Simulation summary

We ran DFT (r2SCAN) on hexagonal Ti2GeN [P63/mmc] and found that its unscreened plasma frequency is 5.19 eV, its RMS Fermi velocity is 5.16 ×10⁵ m/s, its product of electrical resistivity ρ and carrier mean free path λ is 10.4 ×10⁻¹⁶ Ω m², its ħω_p,min is 3.42 eV, its ω_p,max is 5.87 eV and its electrical resistivity times electron mean free path (ρ·λ) for transport along the best axis is 8.40 ×10⁻¹⁶ Ω m². When triclinic NH4AuI3 [P-1] is calculated with r2SCAN+rVV10, the unscreened plasma frequency is 2.45 eV, the RMS Fermi velocity is 8.41 ×10⁵ m/s, the product of electrical resistivity ρ and carrier mean free path λ is 70.3 ×10⁻¹⁶ Ω m², the ħω_p,min is 0.16 eV, the ω_p,max is 4.06 eV and the electrical resistivity times electron mean free path (ρ·λ) for transport along the best axis is 26.0 ×10⁻¹⁶ Ω m². When hexagonal TmNi4B [P6/mmm] is calculated with DFT (r2SCAN), the unscreened plasma frequency is 3.72 eV, the RMS Fermi velocity is 4.13 ×10⁵ m/s, the product of electrical resistivity ρ and carrier mean free path λ is 15.4 ×10⁻¹⁶ Ω m², the ħω_p,min is 2.89 eV, the ω_p,max is 4.99 eV and the electrical resistivity times electron mean free path (ρ·λ) for transport along the best axis is 9.01 ×10⁻¹⁶ Ω m². When monoclinic Sc6As3TeS2 [C2/m] is calculated with DFT (r2SCAN), the unscreened plasma frequency is 3.75 eV, the RMS Fermi velocity is 5.28 ×10⁵ m/s, the product of electrical resistivity ρ and carrier mean free path λ is 19.3 ×10⁻¹⁶ Ω m², the ħω_p,min is 3.15 eV, the ω_p,max is 4.23 eV and the electrical resistivity times electron mean free path (ρ·λ) for transport along the best axis is 16.0 ×10⁻¹⁶ Ω m². When trigonal TbAl2Si2 [P-3m1] is calculated with DFT (r2SCAN), the unscreened plasma frequency is 4.78 eV, the RMS Fermi velocity is 7.66 ×10⁵ m/s, the product of electrical resistivity ρ and carrier mean free path λ is 17.6 ×10⁻¹⁶ Ω m², the ħω_p,min is 1.74 eV, the ω_p,max is 5.73 eV and the electrical resistivity times electron mean free path (ρ·λ) for transport along the best axis is 12.5 ×10⁻¹⁶ Ω m². When monoclinic Ba6InI5 [C2/m] is calculated with r2SCAN+rVV10, the unscreened plasma frequency is 2.52 eV, the RMS Fermi velocity is 5.08 ×10⁵ m/s, the product of electrical resistivity ρ and carrier mean free path λ is 40.2 ×10⁻¹⁶ Ω m², the ħω_p,min is 2.37 eV, the ω_p,max is 2.60 eV and the electrical resistivity times electron mean free path (ρ·λ) for transport along the best axis is 38.0 ×10⁻¹⁶ Ω m². We ran DFT (r2SCAN) on tetragonal CaPt2AlGe [P4/nmm] and found that its unscreened plasma frequency is 4.70 eV, its RMS Fermi velocity is 5.18 ×10⁵ m/s, its product of electrical resistivity ρ and carrier mean free path λ is 12.7 ×10⁻¹⁶ Ω m², its ħω_p,min is 4.03 eV, its ω_p,max is 5.00 eV and its electrical resistivity times electron mean free path (ρ·λ) for transport along the best axis is 10.6 ×10⁻¹⁶ Ω m². We ran DFT (r2SCAN) on monoclinic NbVWMo2 [P21/m] and found that its unscreened plasma frequency is 6.47 eV, its RMS Fermi velocity is 6.90 ×10⁵ m/s, its product of electrical resistivity ρ and carrier mean free path λ is 8.61 ×10⁻¹⁶ Ω m², its ħω_p,min is 5.89 eV, its ω_p,max is 6.80 eV and its electrical resistivity times electron mean free path (ρ·λ) for transport along the best axis is 7.99 ×10⁻¹⁶ Ω m². We ran DFT (r2SCAN) on cubic Ti2FeCu [Fm-3m] and found that its unscreened plasma frequency is 4.72 eV, its RMS Fermi velocity is 4.12 ×10⁵ m/s, its product of electrical resistivity ρ and carrier mean free path λ is 9.99 ×10⁻¹⁶ Ω m² and its transport spin polarization is -56 %. We ran DFT (r2SCAN) on tetragonal La2Ir4Sb3As [P-4m2] and found that its unscreened plasma frequency is 3.03 eV, its RMS Fermi velocity is 3.80 ×10⁵ m/s, its product of electrical resistivity ρ and carrier mean free path λ is 22.3 ×10⁻¹⁶ Ω m², its ħω_p,min is 2.02 eV, its ω_p,max is 3.43 eV and its electrical resistivity times electron mean free path (ρ·λ) for transport along the best axis is 17.8 ×10⁻¹⁶ Ω m². When Ti4GaAsN2 [P-6m2] is calculated with DFT (r2SCAN), the unscreened plasma frequency is 2.81 eV, the RMS Fermi velocity is 3.01 ×10⁵ m/s, the product of electrical resistivity ρ and carrier mean free path λ is 21.2 ×10⁻¹⁶ Ω m², the ħω_p,min is 2.54 eV, the ω_p,max is 2.94 eV and the electrical resistivity times electron mean free path (ρ·λ) for transport along the best axis is 19.0 ×10⁻¹⁶ Ω m². When tetragonal Sr2MgAu4Zn3 [P-4m2] is calculated with DFT (r2SCAN), the unscreened plasma frequency is 5.12 eV, the RMS Fermi velocity is 7.22 ×10⁵ m/s, the product of electrical resistivity ρ and carrier mean free path λ is 14.6 ×10⁻¹⁶ Ω m², the ħω_p,min is 4.38 eV, the ω_p,max is 5.45 eV and the electrical resistivity times electron mean free path (ρ·λ) for transport along the best axis is 12.6 ×10⁻¹⁶ Ω m². We ran DFT (r2SCAN) on tetragonal Ti2MoRu [P4/mmm] and found that its unscreened plasma frequency is 6.59 eV, its RMS Fermi velocity is 5.90 ×10⁵ m/s, its product of electrical resistivity ρ and carrier mean free path λ is 7.06 ×10⁻¹⁶ Ω m², its ħω_p,min is 6.20 eV, its ω_p,max is 6.77 eV and its electrical resistivity times electron mean free path (ρ·λ) for transport along the best axis is 6.46 ×10⁻¹⁶ Ω m². When monoclinic Ag4CuCl7 [Cm] is calculated with r2SCAN+U+rVV10, the unscreened plasma frequency is 1.19 eV, the RMS Fermi velocity is 1.36 ×10⁵ m/s, the product of electrical resistivity ρ and carrier mean free path λ is 55.4 ×10⁻¹⁶ Ω m², the ħω_p,min is 0.29 eV, the ω_p,max is 1.98 eV and the electrical resistivity times electron mean free path (ρ·λ) for transport along the best axis is 22.2 ×10⁻¹⁶ Ω m². When tetragonal LaAg3Zn [I4mm] is calculated with DFT (r2SCAN), the unscreened plasma frequency is 4.36 eV, the RMS Fermi velocity is 5.31 ×10⁵ m/s, the product of electrical resistivity ρ and carrier mean free path λ is 14.6 ×10⁻¹⁶ Ω m², the ħω_p,min is 4.22 eV, the ω_p,max is 4.63 eV and the electrical resistivity times electron mean free path (ρ·λ) for transport along the best axis is 14.0 ×10⁻¹⁶ Ω m². When monoclinic Ca2ScZrAs4 [P2/m] is calculated with DFT (r2SCAN), the unscreened plasma frequency is 3.02 eV, the RMS Fermi velocity is 5.30 ×10⁵ m/s, the product of electrical resistivity ρ and carrier mean free path λ is 30.3 ×10⁻¹⁶ Ω m², the ħω_p,min is 2.32 eV, the ω_p,max is 3.32 eV and the electrical resistivity times electron mean free path (ρ·λ) for transport along the best axis is 24.9 ×10⁻¹⁶ Ω m². When hexagonal BaMg5 [P6/mmm] is calculated with DFT (r2SCAN), the unscreened plasma frequency is 4.23 eV, the RMS Fermi velocity is 6.02 ×10⁵ m/s, the product of electrical resistivity ρ and carrier mean free path λ is 17.5 ×10⁻¹⁶ Ω m², the ħω_p,min is 3.97 eV, the ω_p,max is 4.73 eV and the electrical resistivity times electron mean free path (ρ·λ) for transport along the best axis is 14.6 ×10⁻¹⁶ Ω m². When tetragonal Ti2Ni2Sb [P4/mbm] is calculated with DFT (r2SCAN), the unscreened plasma frequency is 2.85 eV, the RMS Fermi velocity is 3.22 ×10⁵ m/s, the product of electrical resistivity ρ and carrier mean free path λ is 20.8 ×10⁻¹⁶ Ω m², the ħω_p,min is 2.06 eV, the ω_p,max is 3.98 eV and the electrical resistivity times electron mean free path (ρ·λ) for transport along the best axis is 11.4 ×10⁻¹⁶ Ω m². When orthorhombic SrPtGa2Ge [Imm2] is calculated with DFT (r2SCAN), the unscreened plasma frequency is 4.94 eV, the RMS Fermi velocity is 7.64 ×10⁵ m/s, the product of electrical resistivity ρ and carrier mean free path λ is 16.0 ×10⁻¹⁶ Ω m², the ħω_p,min is 4.23 eV, the ω_p,max is 5.38 eV and the electrical resistivity times electron mean free path (ρ·λ) for transport along the best axis is 14.1 ×10⁻¹⁶ Ω m². When Ba2MgPt3Ge4 [P-4m2] is calculated with DFT (r2SCAN), the unscreened plasma frequency is 4.29 eV, the RMS Fermi velocity is 5.56 ×10⁵ m/s, the product of electrical resistivity ρ and carrier mean free path λ is 15.7 ×10⁻¹⁶ Ω m², the ħω_p,min is 3.42 eV, the ω_p,max is 4.66 eV and the electrical resistivity times electron mean free path (ρ·λ) for transport along the best axis is 13.3 ×10⁻¹⁶ Ω m². We ran DFT (r2SCAN) on orthorhombic PdPt14Sn [Amm2] and found that its unscreened plasma frequency is 4.35 eV, its RMS Fermi velocity is 2.67 ×10⁵ m/s, its product of electrical resistivity ρ and carrier mean free path λ is 8.10 ×10⁻¹⁶ Ω m², its ħω_p,min is 2.45 eV, its ω_p,max is 5.06 eV and its electrical resistivity times electron mean free path (ρ·λ) for transport along the best axis is 6.32 ×10⁻¹⁶ Ω m². When Sr2Eu2SbAsO [I4mm] is calculated with r2SCAN+rVV10, the unscreened plasma frequency is 0.36 eV, the RMS Fermi velocity is 1.57 ×10⁵ m/s, the product of electrical resistivity ρ and carrier mean free path λ is 632 ×10⁻¹⁶ Ω m², the ħω_p,min is 0.27 eV, the ω_p,max is 0.40 eV and the electrical resistivity times electron mean free path (ρ·λ) for transport along the best axis is 528 ×10⁻¹⁶ Ω m². We ran DFT (r2SCAN) on YRuAl [Pnma] and found that its unscreened plasma frequency is 2.83 eV, its RMS Fermi velocity is 3.48 ×10⁵ m/s, its product of electrical resistivity ρ and carrier mean free path λ is 22.9 ×10⁻¹⁶ Ω m², its ħω_p,min is 2.32 eV, its ω_p,max is 3.44 eV and its electrical resistivity times electron mean free path (ρ·λ) for transport along the best axis is 14.8 ×10⁻¹⁶ Ω m². When rhombohedral Ca2Ni7 [R-3m] is calculated with DFT (r2SCAN), the unscreened plasma frequency is 3.02 eV, the RMS Fermi velocity is 2.63 ×10⁵ m/s, the product of electrical resistivity ρ and carrier mean free path λ is 16.6 ×10⁻¹⁶ Ω m², the ħω_p,min is 2.29 eV, the ω_p,max is 3.33 eV and the electrical resistivity times electron mean free path (ρ·λ) for transport along the best axis is 14.6 ×10⁻¹⁶ Ω m².